Within r2SCAN, an O atom (bonded to 2 In and 1 Ga; 2.99 Å from the defect) at interstitial H (charge +1; as a hydroxyl; nearest metals In at 2.7 Å, Ga at 2.9 Å, In at 2.9 Å, Ga at 3.2 Å and Ga at 3.3 Å) in amorphous In-Ga-Zn oxide (In:Ga:Zn = 1:2:1) (remark: such values missed their lab check; a learned potential made the glass; includes a lasting rearrangement of the glass) is found to have a quadrupole coupling C_Q of ¹⁷O of 5.46 MHz and a field-gradient asymmetry η of 0.47. Within LAK on r²SCAN geometries, an O atom (bonded to 2 In and 1 Ga; 2.11 Å from the defect) at interstitial H (charge -1; as a hydroxyl; nearest metals Zn at 2.4 Å, Ga at 2.9 Å, In at 2.9 Å, In at 2.9 Å and In at 3.0 Å) in In-Ga-Zn oxide (amorphous, 2:1:1 metal atomic ratio) (remark: such values missed their lab check; a learned potential made the glass; it may ionize in a larger cell; metals trap two of the electrons, and in HSE06 such forms are almost never as stable as charge +1) is found to have a quadrupole coupling C_Q of ¹⁷O of 4.03 MHz. Within HSE06 on r²SCAN geometries, an O atom (bonded to 1 In, 2 Ga and 1 Zn; 2.89 Å from the defect) at interstitial H (charge -1; as H on metal; nearest metals Zn at 1.7 Å, In at 1.9 Å, Zn at 2.6 Å, Ga at 2.8 Å and Ga at 3.0 Å) in InGaZnO4 (amorphous, quench rate = 270 K/ps) (remark: such values missed their lab check; a learned potential made the glass; usually not the lowest form at this charge) is found to have a quadrupole coupling C_Q of ¹⁷O of -2.03 MHz. An O atom (bonded to 1 In and 3 Zn; 3.40 Å from the defect) at an O vacancy (charge +2; the missing O was bonded to 2 In, 1 Ga and 1 Zn; nearest metals In at 2.0 Å, Zn at 2.2 Å, Ga at 2.3 Å, In at 2.7 Å and Zn at 3.3 Å) in In-Ga-Zn oxide (amorphous, 1:3:6 metal atomic ratio) was studied in HSE06 on r²SCAN geometries (remark: such values missed their lab check; a learned potential made the glass; includes a lasting rearrangement of the glass), where its quadrupole coupling C_Q of ¹⁷O equals -2.12 MHz. An O atom (bonded to 2 In, 1 Ga and 1 Zn at 1.93 to 2.26 Å) in In-Ga-Zn oxide (amorphous, 4:2:3 metal atomic ratio) (quenched structure 2, no defects) was studied in LAK on r²SCAN geometries (remark: such values missed their lab check; a learned potential made the glass), where its quadrupole coupling C_Q of ¹⁷O equals 2.69 MHz. An O atom (bonded to 3 In and 1 Zn; to 2 In and 2 Zn without the defect; 2.73 Å from the defect) at an O vacancy holding two H (charge 0; as two H on metals; the missing O was bonded to 2 In and 1 Zn; nearest metals Zn at 1.9 Å, In at 2.0 Å, In at 2.1 Å, In at 3.1 Å and In at 3.4 Å) in a-In-Zn-O (cation ratio In:Zn = 1:1) was studied in HSE06 on r²SCAN geometries (remark: such values missed their lab check; a learned potential made the glass; includes a lasting rearrangement of the glass), where its quadrupole coupling C_Q of ¹⁷O equals 2.03 MHz. Within LAK on r²SCAN geometries, an O atom (bonded to 3 In; 2.59 Å from the defect) at interstitial H (charge -1; as a hydroxyl; nearest metals In at 2.6 Å, In at 2.7 Å, In at 2.7 Å, In at 2.8 Å and In at 2.9 Å) in amorphous In2O3 (remark: such values missed their lab check; a learned potential made the glass; it may ionize in a larger cell; metals trap two of the electrons, and in HSE06 such forms are almost never as stable as charge +1) is found to have a quadrupole coupling C_Q of ¹⁷O of 4.48 MHz. Within HSE06 on r²SCAN geometries, an O atom (bonded to 1 In and 3 Zn; 3.13 Å from the defect) at an O vacancy (charge 0; the missing O was bonded to 1 In, 1 Ga and 1 Zn; nearest metals Zn at 1.5 Å, Ga at 1.7 Å, In at 2.7 Å, Zn at 3.2 Å and Zn at 3.4 Å) in amorphous In-Ga-Zn oxide (In:Ga:Zn = 5:1:6) (remark: such values missed their lab check; a learned potential made the glass; it may ionize in a larger cell) is found to have a quadrupole coupling C_Q of ¹⁷O of 2.24 MHz. An O atom (bonded to 3 In and 1 Zn; 3.49 Å from the defect) at an O vacancy (charge +2; the missing O was bonded to 4 In and 1 Zn; nearest metals Zn at 2.2 Å, In at 2.5 Å, In at 2.6 Å, In at 2.7 Å and In at 2.8 Å) in a-In-Zn-O (cation ratio In:Zn = 5:1) was studied in r2SCAN (remark: such values missed their lab check; a learned potential made the glass), where its quadrupole coupling C_Q of ¹⁷O equals -3.17 MHz and its field-gradient asymmetry η equals 0.67. Within r2SCAN, an O atom (bonded to 2 In and 1 Ga; 3.91 Å from the defect) at interstitial H (charge +1; as a hydroxyl; nearest metals Ga at 2.3 Å, Ga at 2.5 Å, Ga at 2.6 Å, In at 2.7 Å and In at 3.5 Å) in In-Ga-Zn oxide (amorphous, 2:2:1 metal atomic ratio) (remark: such values missed their lab check; a learned potential made the glass; includes a lasting rearrangement of the glass) is found to have a quadrupole coupling C_Q of ¹⁷O of 5.43 MHz and a field-gradient asymmetry η of 0.38. Within LAK on r²SCAN geometries, an O atom (bonded to 2 Ga and 1 Zn; 3.20 Å from the defect) at an O vacancy holding two H (charge +2; as one H on metal and a hydroxyl; the missing O was bonded to 3 Ga; nearest metals Ga at 1.8 Å, Ga at 2.4 Å, Ga at 2.8 Å, Ga at 2.9 Å and Ga at 3.1 Å) in amorphous In-Ga-Zn oxide (In:Ga:Zn = 1:4:1) (remark: such values missed their lab check; a learned potential made the glass) is found to have a quadrupole coupling C_Q of ¹⁷O of 4.61 MHz. Within LAK on r²SCAN geometries, an O atom (bonded to 1 In, 1 Ga and 2 Zn at 1.96 to 2.28 Å) in In-Ga-Zn oxide (amorphous, 1:3:2 metal atomic ratio) (quenched structure 1, no defects) (remark: such values missed their lab check; a learned potential made the glass; the sign means little, as η is near 1) is found to have a quadrupole coupling C_Q of ¹⁷O of -2.09 MHz. An O atom (bonded to 2 Ga and 1 Zn; to 3 Ga and 1 Zn without the defect; 2.71 Å from the defect) at interstitial H (charge -1; as H on metal; nearest metals Ga at 1.6 Å, Ga at 2.1 Å, Ga at 2.9 Å, Zn at 3.1 Å and Zn at 3.2 Å) in a-Ga-Zn-O (cation ratio Ga:Zn = 2:1) was studied in HSE06 on r²SCAN geometries (remark: such values missed their lab check; a learned potential made the glass; usually not the lowest form at this charge; includes a lasting rearrangement of the glass), where its quadrupole coupling C_Q of ¹⁷O equals 2.88 MHz. Within LAK on r²SCAN geometries, an O atom (bonded to 1 In, 1 Ga and 1 Zn; 3.12 Å from the defect) at an O vacancy holding one H (charge +1; as H on metal; the missing O was bonded to 1 In and 3 Zn; nearest metals Zn at 1.9 Å, Zn at 1.9 Å, Zn at 1.9 Å, In at 2.4 Å and Zn at 3.4 Å) in In-Ga-Zn oxide (amorphous, 1:1:4 metal atomic ratio) (remark: such values missed their lab check; a learned potential made the glass) is found to have a quadrupole coupling C_Q of ¹⁷O of 4.76 MHz. Within LAK on r²SCAN geometries, an O atom (bonded to 3 Zn; to 5 Zn without the defect; 3.90 Å from the defect) at interstitial H (charge +1; as a hydroxyl; nearest metals Zn at 2.3 Å, Zn at 2.4 Å, Zn at 2.5 Å, Zn at 2.7 Å and Zn at 3.0 Å) in amorphous Ga-Zn oxide (Ga:Zn = 1:5) (remark: such values missed their lab check; a learned potential made the glass; the sign means little, as η is near 1) is found to have a quadrupole coupling C_Q of ¹⁷O of -2.32 MHz. Within HSE06 on r²SCAN geometries, an O atom (bonded to 4 In at 2.23 to 2.33 Å) in amorphous In-Ga-Zn oxide (In:Ga:Zn = 3:2:1) (defect-free, quenched sample 1) (remark: such values missed their lab check; a learned potential made the glass) is found to have a quadrupole coupling C_Q of ¹⁷O of -1.99 MHz. Within HSE06 on r²SCAN geometries, an O atom (bonded to 4 In; 3.85 Å from the defect) at interstitial H (charge -1; as a hydroxyl; nearest metals In at 2.4 Å, Zn at 2.6 Å, In at 2.8 Å, In at 2.8 Å and In at 3.1 Å) in In-Ga-Zn oxide (amorphous, 4:1:1 metal atomic ratio) (remark: such values missed their lab check; a learned potential made the glass; metals trap two of the electrons, and in HSE06 such forms are almost never as stable as charge +1; includes a lasting rearrangement of the glass) is found to have a quadrupole coupling C_Q of ¹⁷O of -3.04 MHz. An O atom (bonded to 1 Ga and 3 Zn; 2.99 Å from the defect) at an O vacancy (charge 0; the missing O was bonded to 1 In, 1 Ga and 2 Zn; nearest metals Zn at 1.6 Å, In at 1.9 Å, Zn at 2.3 Å, Ga at 2.5 Å and Zn at 3.2 Å) in amorphous In-Ga-Zn oxide (In:Ga:Zn = 1:1:2) was studied in LAK on r²SCAN geometries (remark: such values missed their lab check; a learned potential made the glass; it may ionize in a larger cell; includes a lasting rearrangement of the glass), where its quadrupole coupling C_Q of ¹⁷O equals -2.31 MHz. Within HSE06 on r²SCAN geometries, an O atom (bonded to 3 Zn; 3.87 Å from the defect) at an O vacancy holding two H (charge 0; as two H on metals; the missing O was bonded to 2 Ga and 1 Zn; nearest metals Ga at 1.8 Å, Zn at 1.9 Å, Ga at 2.2 Å, Zn at 3.2 Å and Ga at 3.2 Å) in a-Ga-Zn-O (cation ratio Ga:Zn = 1:1) (remark: such values missed their lab check; a learned potential made the glass) is found to have a quadrupole coupling C_Q of ¹⁷O of 4.75 MHz. An O atom (bonded to 1 In and 3 Zn; 2.98 Å from the defect) at an O vacancy holding two H (charge 0; as two H on metals; the missing O was bonded to 3 In; nearest metals In at 2.0 Å, In at 2.3 Å, In at 2.8 Å, Zn at 3.5 Å and Zn at 3.6 Å) in a-In-Zn-O (cation ratio In:Zn = 1:5) was studied in r2SCAN (remark: such values missed their lab check; a learned potential made the glass; the sign means little, as η is near 1), where its quadrupole coupling C_Q of ¹⁷O equals 1.73 MHz and its field-gradient asymmetry η equals 0.98. An O atom (bonded to 3 In and 1 Zn; 2.77 Å from the defect) at an O vacancy holding one H (charge -1; as H on metal; the missing O was bonded to 3 In; nearest metals In at 1.8 Å, In at 2.0 Å, In at 2.5 Å, Zn at 2.6 Å and In at 3.6 Å) in In-Ga-Zn oxide (amorphous, 3:1:1 metal atomic ratio) was studied in r2SCAN (remark: such values missed their lab check; a learned potential made the glass; metals trap two of the electrons, and in HSE06 such forms are almost never as stable as charge +1), where its quadrupole coupling C_Q of ¹⁷O equals 2.40 MHz and its field-gradient asymmetry η equals 0.32. An O atom (bonded to 3 Ga; 3.55 Å from the defect) at interstitial H (charge +1; as a hydroxyl; nearest metals Ga at 2.4 Å, Ga at 2.5 Å, Ga at 2.5 Å, Ga at 2.7 Å and Ga at 2.8 Å) in amorphous Ga2O3 was studied in LAK on r²SCAN geometries (remark: such values missed their lab check; a learned potential made the glass), where its quadrupole coupling C_Q of ¹⁷O equals 6.59 MHz. Within HSE06 on r²SCAN geometries, an O atom (bonded to 2 In and 2 Zn; 3.18 Å from the defect) at an O vacancy holding one H (charge -1; as H on metal; the missing O was bonded to 4 In; nearest metals In at 1.9 Å, In at 2.2 Å, In at 2.3 Å, In at 2.7 Å and Zn at 2.9 Å) in a-In-Zn-O (cation ratio In:Zn = 1:2) (remark: such values missed their lab check; a learned potential made the glass; it may ionize in a larger cell; metals trap two of the electrons, and in HSE06 such forms are almost never as stable as charge +1; the sign means little, as η is near 1) is found to have a quadrupole coupling C_Q of ¹⁷O of 2.04 MHz. An O atom (bonded to 2 In and 1 Ga; 2.89 Å from the defect) at interstitial H (charge -1; as a hydroxyl; nearest metals In at 2.4 Å, In at 2.5 Å, In at 2.6 Å, Ga at 2.9 Å and In at 2.9 Å) in a-In-Ga-O (cation ratio In:Ga = 3:1) was studied in HSE06 on r²SCAN geometries (remark: such values missed their lab check; a learned potential made the glass; it may ionize in a larger cell; metals trap two of the electrons, and in HSE06 such forms are almost never as stable as charge +1), where its quadrupole coupling C_Q of ¹⁷O equals 5.60 MHz.